First-principles data

r²SCAN gives the (10-10) surface plane of lithium platinum silicide (Li4Pt3Si) (R32, no. 155) a work function φ of 3.65 eV.
r2SCAN+rVV10 gives AgGa3As2Se2 (P-4m2, no. 115) a magnetization M of 0.00 Bohr magnetons per atom.